Task: estimate the HSE06 ΔSCF on r²SCAN geometries result for the vacancy–silicon complex (V_B–Si_B) in zincblende boron arsenide (charge -2, atom: As with 3 B at 2.07 Å, 2.0 Å from the defect) (remark: such values missed their lab check; one k-point can split like atoms by about 0.3 eV).
Answer: ΔBE(As 3d) vs. defect-free bulk -2.19 eV

Task: estimate the PBEsol ΔSCF on r²SCAN geometries result for the vacancy–silicon complex (V_As–Si_Ga) in CuAu-type In₀.₅Ga₀.₅As (In and Ga in alternate (001) planes (the real alloy is mostly random), charge 0, atom: As with 1 Si at 2.47 Å, 1 Ga at 2.49 Å and 2 In at 2.63 to 2.64 Å, 2.5 Å from the defect) (remark: such values missed their lab check; one k-point can split like atoms by about 0.3 eV).
Answer: ΔBE(As 3d) vs. defect-free bulk 0.05 eV

Q: What does HSE06 ΔSCF give for an As atom (bonded to 2 Ga at 2.48 to 2.54 Å and 1 As at 2.48 Å; 0.0 Å from the defect's centre; 1.2 Å into the GaAs from the interface) at an As dangling bond (backed by two Ga and one As) (charge -1; 1.2 Å into the GaAs from the interface) in a stack of Al₂O₃-covered, arsenic-terminated GaAs(001) (remark: atoms' shifts narrowly missed their lab check; one small model of the interface)?
A: The As 3d binding energy shift referenced to the average in the interior of defect-free GaAs is -0.05 eV.

Task: estimate the PBEsol ΔSCF on HSE06 geometries result for an As atom (bonded to 1 Ga at 2.41 Å, 1 Al at 2.56 Å and 1 In at 2.69 Å; 4.2 Å from the defect's centre; 0.6 Å into the In0.5Ga0.5As from the interface) at an As dangling bond (backed by one As, one Ga and one In) with S in place of the As (charge -2; 1.0 Å into the In0.5Ga0.5As from the interface) in a stack of Al₂O₃-covered, arsenic-terminated In₀.₅Ga₀.₅As(001) (remark: atoms' shifts narrowly missed their lab check; one small model of the interface; the alloy is an ordered stand-in; includes a wider rearrangement of the stack).
Answer: ΔBE (As 3d, same atom, with defect minus without) -1.00 eV, As 3d chemical shift due to initial-state effects, relative to the same atom in the defect-free system -1.04 eV and final-state component of the As 3d CLS vs. the same atom in the defect-free cell 0.04 eV

Task: estimate the PBEsol ΔSCF on r²SCAN geometries result for the tin–beryllium complex (Sn_Ga–Be_Ga) in zincblende gallium arsenide (charge 0, atom: As with 1 Be at 2.30 Å, 2 Ga at 2.46 Å and 1 Sn at 2.60 Å, 2.3 Å from the defect) (remark: such values missed their lab check; one k-point can split like atoms by about 0.3 eV).
Answer: ΔBE(As 3d) vs. defect-free bulk 0.06 eV